Computed values

[DFT-r2SCAN] InGaZnO4 with an amorphous structure, interstitial H (charge 0; as H on metal; nearest metals Zn at 1.7 Å, In at 2.2 Å, Ga at 2.7 Å, Ga at 3.1 Å and Ga at 3.2 Å) (remark: not checked against measurements; a learned potential made the glass; the structure isn't a minimum in HSE06; this form is never the stable one in HSE06): RMS field spread σB of the whole In, Ga and H EPR hyperfine pattern about its center of gravity = 19.3 mT, standard deviation of the full EPR spectrum due to In, Ga and H hyperfine splittings excluding the largest-contributing nucleus = 13.2 mT, unpaired-spin participation ratio relative to the cell size (about 170 atoms) = 0.054